monoclinic HfO2 [P21/c], Sc on Hf's site, charge +1, spin 1, about C1 symmetry, nucleus: O with 1 Sc at 2.16 Å and 2 Hf at 2.16 to 2.23 Å, with the most spin by hybrid DFT (HSE06) (remark: a lower, rearranged state exists) → oxygen-17 hyperfine interaction tensor eigenvalue closest to zero 38.4 MHz, principal component of A(¹⁷O) with the second-largest magnitude 38.6 MHz, ¹⁷O HFC principal value Aii (greatest in magnitude) -145 MHz, core spin-polarisation contribution to A_iso(¹⁷O) 51.7 MHz
Hf1 O4 Zr1 [Pc, monoclinic], Ag substituting for Hf, polar orthorhombic phase, Hf and Zr in alternate (001) planes, charge +1, spin 1, about C1 symmetry, nucleus: O with 2 Zr at 2.10 to 2.11 Å, 1 O at 2.19 Å and 1 Hf at 2.67 Å, 4.67 Å from the atom with the most spin by hybrid DFT (HSE06) (remark: a lower, rearranged state exists) → oxygen-17 hyperfine interaction tensor eigenvalue closest to zero 22.9 MHz, principal component of A(¹⁷O) with the second-largest magnitude 23.4 MHz, ¹⁷O HFC principal value Aii (greatest in magnitude) -116 MHz, core spin-polarisation contribution to A_iso(¹⁷O) 40.2 MHz
B4 ZnO, Cu substituting for Zn neighboring Na substituting for Zn, charge -1, spin 1/2, about Cs symmetry, nucleus: O with 4 Zn at 1.97 to 1.99 Å, 4.92 Å from the atom with the most spin, mean of 2 alike by hybrid DFT (HSE06) → oxygen-17 hyperfine interaction tensor eigenvalue closest to zero -0.81 MHz, principal component of A(¹⁷O) with the second-largest magnitude -0.82 MHz, ¹⁷O HFC principal value Aii (greatest in magnitude) -2.02 MHz, core spin-polarisation contribution to A_iso(¹⁷O) 0.24 MHz
anatase (TiO₂), Bi substituting for Ti, charge 0, spin 1/2, about D2d symmetry, nucleus: O with 3 Ti at 1.93 to 1.95 Å, 4.83 Å from the atom with the most spin, mean of 4 alike by hybrid DFT (HSE06) (remark: this charge is never the stable one) → oxygen-17 hyperfine interaction tensor eigenvalue closest to zero -0.02 MHz, principal component of A(¹⁷O) with the second-largest magnitude 0.03 MHz, ¹⁷O HFC principal value Aii (greatest in magnitude) -3.43 MHz, core spin-polarisation contribution to A_iso(¹⁷O) 0.86 MHz
zircon (ZrSiO₄), O monovacancy neighboring a Si monovacancy, charge -3, spin 1/2, about Cs symmetry, nucleus: O with 1 Si at 1.63 Å and 2 Zr at 2.16 to 2.23 Å, 2.23 Å from the atom with the most spin by hybrid DFT (HSE06) → oxygen-17 hyperfine interaction tensor eigenvalue closest to zero -4.86 MHz, principal component of A(¹⁷O) with the second-largest magnitude -5.12 MHz, ¹⁷O HFC principal value Aii (greatest in magnitude) -6.02 MHz, core spin-polarisation contribution to A_iso(¹⁷O) -0.43 MHz
monoclinic ZrO₂ [P2₁/c, monoclinic], Te substituting for O, charge +1, spin 1/2, on the O site with 3 Zr at a mean 2.09 Å, about C1 symmetry, nucleus: O with 4 Zr at 2.18 to 2.30 Å and 1 O at 2.51 Å, 2.88 Å from the atom with the most spin by hybrid DFT (HSE06) (remark: this charge is never the stable one) → oxygen-17 hyperfine interaction tensor eigenvalue closest to zero -20.9 MHz, principal component of A(¹⁷O) with the second-largest magnitude -21.0 MHz, ¹⁷O HFC principal value Aii (greatest in magnitude) -41.5 MHz, core spin-polarisation contribution to A_iso(¹⁷O) 5.42 MHz
bixbyite In2O3 [Ia-3], Hf on In's site next to interstitial F, charge +1, spin 1/2, on the In site with 6 O at a mean 2.19 Å, about C1 symmetry, nucleus: O with 1 Hf at 2.12 Å, 2 In at 2.13 to 2.34 Å and 1 F at 2.23 Å, with the most spin by hybrid DFT (HSE06) (remark: a lower, rearranged state exists) → oxygen-17 hyperfine interaction tensor eigenvalue closest to zero 73.0 MHz, principal component of A(¹⁷O) with the second-largest magnitude 74.1 MHz, ¹⁷O HFC principal value Aii (greatest in magnitude) -309 MHz, core spin-polarisation contribution to A_iso(¹⁷O) 110 MHz
MgO [Fm-3m], Sc on Mg's site next to a vacancy of O, charge 0, spin 1/2, about C2v symmetry, nucleus: O with 5 Mg at 2.03 to 2.14 Å and 1 Sc at 2.21 Å, 2.21 Å from the atom with the most spin, mean of 2 alike by hybrid DFT (HSE06) → oxygen-17 hyperfine interaction tensor eigenvalue closest to zero -2.07 MHz, principal component of A(¹⁷O) with the second-largest magnitude -2.22 MHz, ¹⁷O HFC principal value Aii (greatest in magnitude) -18.9 MHz, core spin-polarisation contribution to A_iso(¹⁷O) 3.35 MHz